First-principles data

tetragonal AlCuTe2 [#122], -1.2% uniaxial strain parallel to [110] | PBE | energy relative to the unstrained cell 0.866 meV/atom | uniaxial stress, positive in tension -0.802 GPa
tetragonal Cu2MgSe2 [#115], +1% uniaxial strain parallel to [100] | PBE+D3(BJ) | energy relative to the unstrained cell 0.496 meV/atom | uniaxial stress, positive in tension 0.795 GPa
ZnTe [F-43m], +1.2% biaxial strain in the (001) plane | SevenNet-0 (machine-learned potential) | energy relative to the unstrained cell 1.183 meV/atom | mean in-plane stress, positive in tension 0.531 GPa
monoclinic GaIn3P4 [#8], +0.75% biaxial strain parallel to (001) | PET-OMat-S (machine-learned potential) | energy relative to the unstrained cell 1.003 meV/atom | mean in-plane stress, positive in tension 0.837 GPa
monoclinic Nb2CN [#12], -3% biaxial strain parallel to (001) | PET-OMat-S (machine-learned potential) | energy relative to the unstrained cell 39.62 meV/atom | mean in-plane stress, positive in tension -19.59 GPa
tetragonal AlGaIn2N4 [#82], [100]–[001] shear strain: +4.5% | GFN1-xTB (tight binding) | energy relative to the unstrained cell 4.630 meV/atom | shear stress 2.257 GPa
orthorhombic SnCsBr2I [#38], +2% uniaxial strain parallel to [001] | PBE+D3(BJ) | energy relative to the unstrained cell 1.248 meV/atom | uniaxial stress, positive in tension 0.465 GPa
monoclinic Ni4SiGe3 [#6], [001]–[100] shear strain: +3.6% | PET-OMat-S (machine-learned potential) | energy relative to the unstrained cell 5.471 meV/atom | shear stress 3.666 GPa
tetragonal Y2GaInN4 [#111], -0.75% biaxial strain parallel to (100) | SevenNet-0+D3(BJ) (machine-learned potential) | energy relative to the unstrained cell 0.617 meV/atom | mean in-plane stress, positive in tension -0.844 GPa
tetragonal InYN2 [#129], +1.6% uniaxial strain parallel to [110] | PET-MAD-S 1.6+D3(BJ) (machine-learned potential) | energy relative to the unstrained cell 2.458 meV/atom | uniaxial stress, positive in tension 3.513 GPa
rutile-type RuO2, (001) in-plane biaxial strain of +2.4%, no out-of-plane cell relaxation | PET-MAD-S 1.6 (machine-learned potential) | energy relative to the unstrained cell 17.78 meV/atom | mean in-plane stress, positive in tension 10.79 GPa
tetragonal Na4H3F [#123], [110]–[001] shear strain: +0.75% | PBEsol | energy relative to the unstrained cell -0.020 meV/atom | shear stress 0.175 GPa
trigonal GaInP2 [#156], +0.8% uniaxial strain parallel to [0001] | PET-OMat-S+D3(BJ) (machine-learned potential) | energy relative to the unstrained cell 0.659 meV/atom | uniaxial stress, positive in tension 1.113 GPa
perovskite MgNaF3 [#62], +3% uniaxial strain parallel to [100] | SevenNet-l3i5 (machine-learned potential) | energy relative to the unstrained cell 3.347 meV/atom | uniaxial stress, positive in tension 3.066 GPa
hexagonal-diamond Ge, ε = -2.25% along [11-20], all other strain components zero | GFN1-xTB (tight binding) | energy relative to the unstrained cell 4.835 meV/atom | uniaxial stress, positive in tension -2.925 GPa
Co2GeSi [P21], +2.4% uniaxial strain along [001], other dimensions held | r2SCAN | energy relative to the unstrained cell 5.975 meV/atom | uniaxial stress, positive in tension 6.753 GPa
tetragonal Fe [#139], (100) in-plane biaxial strain of -3%, no out-of-plane cell relaxation | PBE (remark: doubtful) | energy relative to the unstrained cell 34.06 meV/atom
tetragonal In2PAs [#115], -3% biaxial strain parallel to (001) | PBE | energy relative to the unstrained cell 13.27 meV/atom | mean in-plane stress, positive in tension -2.527 GPa
GaNbS4 [P2/m], -1% biaxial strain in the (100) plane | PBE+D3(BJ) | energy relative to the unstrained cell 2.293 meV/atom | mean in-plane stress, positive in tension -1.677 GPa
orthorhombic GeSi2O6 [#21], +1.5% uniaxial strain parallel to [010] | PBEsol | energy relative to the unstrained cell 0.727 meV/atom | uniaxial stress, positive in tension 1.284 GPa
trigonal HgSn2SeTe2 [#164], -1% biaxial strain parallel to (0001) | PBE (remark: doubtful) | energy relative to the unstrained cell 1.319 meV/atom
hexagonal WS2 [#194], -0.75% uniaxial strain parallel to [1-100] | PET-OMat-S+D3(BJ) (machine-learned potential) | energy relative to the unstrained cell 0.709 meV/atom | uniaxial stress, positive in tension -1.705 GPa
orthorhombic Nb2TiN3 [#71], -1% uniaxial strain parallel to [001] | MACE-MPA-0 (machine-learned potential) | energy relative to the unstrained cell 0.558 meV/atom | uniaxial stress, positive in tension -1.716 GPa
C54 TiSi2, +1% uniaxial strain parallel to [010] | PET-OMat-S (machine-learned potential) | energy relative to the unstrained cell 0.989 meV/atom | uniaxial stress, positive in tension 2.315 GPa